Simulation summary

Crystal & Case & Theory & Remark & Result \\
\hline
the transition state of the gas-phase protolysis WO2Cl2 + HI → WO2ClI + HCl & singlet path & ωB97X-D3(BJ) & - & abs(ν$_{imag}$) 640 cm^-1; overall charge on the first reactant's atoms by Hirshfeld (stockholder) partitioning -0.17 e \\
a-In–Ga–Zn–O with cation ratio In:Ga:Zn = 1:1:4 & O atom (bonded to 1 In and 3 Zn; 3.25 Å from the defect) at an O vacancy holding two H (charge +2; as one H on metal and a hydroxyl; the missing O was bonded to 4 Zn; nearest metals Zn at 2.0 Å, Zn at 2.3 Å, Zn at 2.3 Å, Zn at 2.3 Å and Zn at 3.5 Å) & r²SCAN & such values missed their lab check; a learned potential made the glass & ¹⁷O quadrupole coupling C_Q (eQV_zz/h) 1.64 MHz; quadrupolar asymmetry 0.75 \\
layered hexagonal (held flat) AlN with Zn on 25% of the cation sites and Zr on 25% of the cation sites & stress-free, one quasi-random Al24Zn12Zr12N48 cell & GGA-PBEsol & not checked against measurements & lattice parameter a 3.455 Å; c lattice parameter 4.409 Å \\
Si-N bond breaking by H2O (aqueous, Si3N4 cluster model Si(OH)$_3$-NH$_2$) & 3 additional explicit water molecules, pure water, associative mechanism & PBE0-D3(BJ)/SMD//B3LYP-D4 & this method missed its lab check & free energy of the pre-reaction complex with respect to the isolated reactants at 25 °C 2.7 kJ mol⁻¹; free energy of activation from the separated reactants to the first transition state at 25 °C (Si–O bond formation with 2 hydrogen transfers) 47.2 kJ mol⁻¹; ΔG(separated reactants → intermediate adduct) at 25 °C -7.2 kJ mol⁻¹; Gibbs free energy of TS2 (Si–N bond cleavage) relative to the separated reactants at 25 °C 7.7 kJ mol⁻¹; Gibbs free energy of the product complex relative to the separated reactants at 25 °C -45.4 kJ mol⁻¹ \\
surface reaction CC(O)CHC(C)O_ads → CC(O)CHCO_ads + C$_{ads}$ over Mo(111) & - & optB88-vdW//rev-vdW-DF2 & not checked against measurements & reaction energy at infinite separation of the adsorbed species -0.19 eV \\
amorphous In-Ga-Zn oxide (In:Ga:Zn = 3:1:1) & O atom (bonded to 3 In; to 4 In without the defect; 2.57 Å from the defect) at an O vacancy holding two H (charge +2; as one H on metal and a hydroxyl; the missing O was bonded to 3 In; nearest metals In at 1.8 Å, In at 2.5 Å, In at 2.7 Å, Zn at 3.3 Å and In at 3.5 Å) & LAK on r2SCAN geometries & such values missed their lab check; a learned potential made the glass & ¹⁷O quadrupole coupling C_Q (eQV_zz/h) 2.76 MHz \\
the gas-phase reaction Al(N(CH3)2)2Cl → Al(N(CH3)2)(CH3N)Cl + CH3 & - & a collision-limit estimate on PBE0-D3(BJ) with Lindemann falloff & not checked against measurements & log10 of an upper bound on the rate constant in s⁻¹ at 300 °C, in 100 Pa of N$_2$ -12.4 \\
β-ZrF4(100) & reaction Zr* + 4 F* + SiI4(g) → Zr vacancy + ZrF3I(g) + SiFI3(g) at a top Zr atom (originally bonded to 6 F), 1.54 nm² cell & rev-vdW-DF2//r2SCAN+rVV10 & r2SCAN+rVV10 missed its lab check on which materials etch & overall reaction energy per atom removed 2.43 eV \\
second intermediate in the aqueous oxidation of the Si-Si bond of Si(SiH3)(OH)2-SiH3 (a cluster model of silicon) by H2O2 & 3 further explicit waters, etchant at 1 mol/L, multistep oxidation; at this point: adduct & B3LYP-D4/C-PCM & - & Si–Si distance to the leaving group 2.358 Å \\
hydroxylated m-ZrO$_2$($\bar{1}$11) surface (4.5 bridging OH/nm²) & reaction O-H* + HfCp2Me2 → O-Hf(C5H5)2Me* + CH4 (HfCp2Me2 = bis(cyclopentadienyl)dimethylhafnium), surface cell area 1.33 nm² & r2SCAN+rVV10 & - & bond distance of the new Hf-O bond in the final state 1.93 Å \\
amorphous TiO2 with 4.1 OH per nm² & reaction O-H* + Ru(tmm)(CO)3 → O-Ru(CO)3(tmm·H)* (Ru(tmm)(CO)3 = tricarbonyl(trimethylenemethane)ruthenium) at a full inhibitor layer of butylphosphonic acid (bound by BuPO3H2 + OH* → PC4H10O3* + H2O; 3.4 per nm²), less one molecule per cell,, 1.46 nm² cell, gas at 10 Pa & transition-state theory on r2SCAN+rVV10 & not checked against measurements; a higher saddle may lie on the way; a lower path may exist; from a constrained structure, not a true saddle; one patch of a glass that a learned potential made; the reference layer relaxed to a lower form; with estimated vibrations & log10(A / s⁻¹) for the reaction from the adsorbed state at 250 °C 12.7; decadic logarithm of the rate coefficient in s⁻¹ for reaction out of the adsorbed state at 250 °C -14.4 \\
amorphous In-Ga-Zn oxide (In:Ga:Zn = 3:1:2) & O atom (bonded to 1 In, 1 Ga and 1 Zn; 3.26 Å from the defect) at an O vacancy holding one H (charge +1; as H on metal; the missing O was bonded to 3 In; nearest metals In at 2.1 Å, In at 2.2 Å, In at 2.6 Å, Zn at 3.3 Å and Zn at 3.5 Å) & HSE06 on r2SCAN geometries & such values missed their lab check; a learned potential made the glass & ¹⁷O quadrupole coupling C_Q (eQV_zz/h) 5.24 MHz \\
bare m-HfO$_2$(001) + 2.8 HCl(ads)/nm² in a rearranged geometry & 1.05 nm² supercell & rev-vdW-DF2//r2SCAN+rVV10 & - & shift of the vacuum level from the unmodified surface, relative to the potential deep in the slab 0.06 eV \\
the gas-phase dissociation Mo(NtBu)2Me⁻ → Mo(NtBu)Me⁻ + NtBu & - & ωB97M-V//ωB97X-D3(BJ) & not checked against measurements; a ground state's spin is unsure & ΔE of dissociation at 0 K 4.97 eV \\
ZrCl$_4$ on the bare (001) surface of TiSi$_2$ in the C54 structure & undissociated, 0.64 molecules/nm² & r2SCAN+rVV10 & partly dissociated, with a bond stretched by over 18%; the thin slab distorts; the surface is metastable, as it has a lower form & surface deformation energy 0.54 eV; molecular deformation energy on adsorption 4.00 eV; adsorbate-surface interaction energy E$_{int}$ at the adsorbed geometry -8.56 eV; nonlocal dispersion contribution to the adsorption energy -0.64 eV; change in zero-point energy upon adsorption 0.01 eV; highest harmonic ν̃ of the adsorbate 421 cm^-1 \\
Si & Tc at an interstitial site, charge 0, spin 1/2, about D2d symmetry, nucleus: Si with 4 Si at 2.35 to 2.36 Å, 4.52 Å from the atom with the most spin, mean of 8 alike & r2SCAN on HSE06 geometries & sensitive to the k-mesh & spin-up minus spin-down electron count in the atom's Voronoi cell 0.007 electrons \\